First-principles data

Formula & Symmetry & System & Method & Remark & Result \\
\hline
MnRh2Al & Fm-3m & (110) surface, 4.2 Å film & DFT (PBEsol) & doubtful & spin polarisation near the Fermi level 37.16 % \\
EuZn2Ga2 & P4/nmm, No. 129 & - & HISS & - & spin polarisation near the Fermi level 2.70 %; largest spin moment on one atom 6.953 μB \\